With PET-OMAD-S (machine-learned potential), we obtain for MgCdSeS in Pmm2 (-2.25% biaxial strain in the (001) plane, other dimensions held) an energy relative to the unstrained cell of 11.24 meV/atom and a mean in-plane stress, positive in tension of -4.222 GPa.
With PET-OMat-S (machine-learned potential), we obtain for AlPS4 in I-4 (+1% biaxial strain in the (001) plane) an energy relative to the unstrained cell of 0.245 meV/atom and a mean in-plane stress, positive in tension of 0.191 GPa.
Calculations on the zirconium nitride ZrN in P-62m, #189 (+2.4% (0001) biaxial strain, out-of-plane dimension fixed) with PET-OMAD-S (machine-learned potential) yield an energy relative to the unstrained cell of 21.69 meV/atom and a mean in-plane stress, positive in tension of 10.78 GPa.
Calculations on ordered NaIn0.5Ga0.5H2 in Amm2, #38 (uniaxial strain ∥ [001]: +2.4%, transverse dimensions constant) with DFT (PBEsol) yield an energy relative to the unstrained cell of 1.107 meV/atom and a uniaxial stress, positive in tension of 0.924 GPa.
With r2SCAN+rVV10, we obtain for monoclinic ZrMo2O8 in C2/c, #15 (-2.25% strain applied along the [001] axis) an energy relative to the unstrained cell of 3.347 meV/atom and a uniaxial stress, positive in tension of -3.733 GPa.
With DFT (PBEsol), we obtain for ordered BeS0.2Te0.8 in R3m, #160 ((10-10) in-plane biaxial strain of -1%) an energy relative to the unstrained cell of 1.836 meV/atom and a mean in-plane stress, positive in tension of -1.460 GPa.
Calculations on the indium aluminum oxide InAlO3 in R3m, #160 ((11-20) in-plane biaxial strain of -1.2%) with DFT (PBEsol) yield an energy relative to the unstrained cell of 3.246 meV/atom and a mean in-plane stress, positive in tension of -3.657 GPa.
Calculations on ordered In0.2Al0.8N in R-3m, #166 ((0001) in-plane biaxial strain of +1.6%) with PET-OMat-S+D3(BJ) (machine-learned potential) yield an energy relative to the unstrained cell of 9.146 meV/atom and a mean in-plane stress, positive in tension of 9.590 GPa.
With DFT (PBEsol), we obtain for the sodium copper silver chloride Na2CuAg3Cl6 in C2, #5 (-3.6% (100) biaxial strain, out-of-plane dimension fixed) an energy relative to the unstrained cell of 5.757 meV/atom and a mean in-plane stress, positive in tension of -0.715 GPa.
With AM05, we obtain for Bi2O2S in P-3m1, #164 ((0001) in-plane biaxial strain of +2%) an energy relative to the unstrained cell of 6.268 meV/atom and a mean in-plane stress, positive in tension of 2.762 GPa.
With PET-MAD-S 1.6+D3(BJ) (machine-learned potential), we obtain for LaFBr2 in P63/mmc, #194 (-0.75% strain applied along the [11-20] axis) an energy relative to the unstrained cell of 0.389 meV/atom and a uniaxial stress, positive in tension of -0.609 GPa.
Calculations on Ga2Al2As3Sb in C2 (-3% biaxial strain in the (001) plane, other dimensions held) with GFN1-xTB (tight binding) yield an energy relative to the unstrained cell of 17.15 meV/atom and a mean in-plane stress, positive in tension of -3.731 GPa.
Calculations on ordered Sr0.5Ca0.5Sb2 in P-1, #2 ((001) in-plane biaxial strain of +0.5%) with DFT (r2SCAN) yield an energy relative to the unstrained cell of 0.357 meV/atom and a mean in-plane stress, positive in tension of 0.382 GPa.
With rev-vdW-DF2, we obtain for Cu2GaBS4 in I-4, #82 (+3% strain applied along the [100] axis) an energy relative to the unstrained cell of 3.667 meV/atom and a uniaxial stress, positive in tension of 2.459 GPa.
With GFN1-xTB (tight binding), we obtain for laitakarite (Bi4Se3) in R-3m, #166 (uniaxial strain ∥ [1-100]: -4.5%, transverse dimensions constant) an energy relative to the unstrained cell of 25.80 meV/atom and a uniaxial stress, positive in tension of -6.992 GPa.
Calculations on ordered Ge0.6Si0.4 in R-3m, #166 ((0001) in-plane biaxial strain of +4.5%) with DFT (PBEsol) yield an energy relative to the unstrained cell of 46.00 meV/atom and a mean in-plane stress, positive in tension of 6.871 GPa.